Simulation summary

compound; symmetry; system; functional; remark; result
WSi2 (tungsten silicide); #139; (102) surface plane, outer planes as cut: Si/W/Si/Si at depths of 0.0/0.4/0.8/1.2 Å, axes: 3.2 × 3.2 × 7.9 Å; rev-vdW-DF2; not checked against measurements; surface formation energy 2.5 J/m^2
interstitial molecular O2 in amorphous In-Ga-Zn-O with In:Ga:Zn of 3:1:1; -; -; HSE06; "a learned potential made the glass; not checked against measurements, and a related check on crystals missed"; "site-to-site spread (1σ) in the 0/-2 transition level for sites next to voids 0.17 eV; site-to-site spread (1σ) in the 0/-1 transition level for sites next to voids 0.28 eV; site-to-site spread (1σ) in the -1/-2 transition level for sites next to voids 0.19 eV"
trimethylgallium (TMG) on pristine Cu2O(111); -; coverage 0.81 per nm², reacted: split into GaC2H6 (on O) and CH3O (with O from the surface, unbound), 1 Ga-C bond opened; rev-vdW-DF2//r2SCAN+rVV10; "not checked against measurements; other products may be lower"; energy of reactive adsorption from the gas phase, negative for exothermic adsorption -2.11 eV
α-quartz SiO2; P3221; Os on Si's site, net spin 2 μB at charge -2 and 3 μB at charge -3; HSE06; "a lower electronic state was found; an unsure charge correction; such values missed their lab check"; spectral width of the emission at T = 0 K (h⁺ capture, initial q = -3) 0.60 eV
TiF4 adsorbed on OH-terminated amorphous Al2O3 (7.2 OH nm⁻²); -; 0.90 intact molecules per nm²; r2SCAN+rVV10; "not checked against measurements; partly dissociated, with a bond stretched by over 18%; one small patch, and a learned potential made the glass; the surface is metastable, as it has a lower form; a bond of the surface opens"; adsorption energy E_ads (negative = exothermic) -1.87 eV
the gas-phase dissociative electron attachment e⁻ + HfH(NMe2)3 → HfH(NMe2)2 + NMe2⁻; -; -; ωB97M-V//ωB97X-D3(BJ); not checked against measurements; thermodynamic energy threshold E_thr at 0 K 3.86 eV
a-InGaZnO4 at a low density of 5.53 g/cm³; -; "In atom (with a share of the trapped electrons; neighbours O at 2.05, 2.14 and 2.18 Å; nearest metal In at 2.93 Å; 2.65 Å from the defect) at an O vacancy holding one H (charge -1; as H on metal; the missing O was bonded to 3 In and 1 Ga; nearest metals Ga at 2.0 Å, In at 2.2 Å, In at 2.3 Å, In at 2.7 Å and In at 3.0 Å)"; LAK ΔSCF on r2SCAN geometries; "not checked against measurements; a learned potential made the glass; metals trap two of the electrons, and in HSE06 such forms are almost never as stable as charge +1; without the cell's charged background, about 0.2 eV higher per unit of positive charge"; ΔBE(In 3d) relative to the In mean in the defect-free film -0.22 eV
clean p(2×2)-reconstructed Si(100) surface with asymmetric (buckled) dimers after uptake of 5.1 HF/nm²; -; removal of one surface atom as SiF2(g), 1.18 nm² supercell; RPBE//r2SCAN+rVV10; "not checked against measurements; a rebuilt layer, which a real surface needn't reach; an upper bound"; ΔE_rem (minimum over sites found, any ligands supplied by the surface) 1.98 eV